Q: What does one-shot HSE06 on r²SCAN+rVV10 orbitals and geometries give for a free-standing rutile (P42/mnm) TiO2(100) slab with 6 cation layers (2×2 cell, with 1 × (O replaced by 2 F) on each face per 54 Å² cell) (remark: not checked against measurements; these methods wrongly put other TiO2 phases below rutile)?
A: The energy relative to the bulk rutile (P42/mnm) phase and free HF and H2O at 0 K is 98.0 meV per cation.